SiO2(101) (α-cristobalite, 4.9 single silanols/nm²), reaction Y-O-H* + Sn(NMe2)4 → Y-O-Sn(NMe2)3* + HNMe2 (next cycle's ligand exchange; following O-H* + YCp3 → O-Y(C5H5)2* + CpH and then O-Y(C5H5)2* + H2O → O-Y(C5H5)(OH)* + CpH and then O-Y(C5H5)(OH)* + H2O → O-Y(OH)2* + CpH; the grafted Y is bonded to three O and one OH of the surface), lateral cell size 1.63 nm² by HSE06-D3(BJ)//r2SCAN+rVV10 (remark: a surface group had already gained or lost an atom, unlike in the equation; the starting fragment isn't quite the equation's) -> calculated thin-slab band gap including surface states before the reaction 6.60 eV, slab HOMO energy vs. vacuum before reaction -7.75 eV, lowest unoccupied energy level of the starting slab with respect to vacuum -1.15 eV, calculated HOMO–LUMO gap of the thin slab at the TS (including surface states) 4.38 eV, calculated thin-slab band gap including surface states after the reaction and removal of any gaseous product 4.85 eV, top of the slab's occupied states referenced to vacuum after the step once any gaseous product has left -5.95 eV